Computed values

Be/Zr co-doped zinc-blende GaN (8.33% Be and 8.33% Zr, as fractions of cation sites), no applied stress, one SQS realization with cell contents Ga40Be4Zr4N48 | r2SCAN+rVV10 (remark: not checked against measurements) | a: 4.492 Å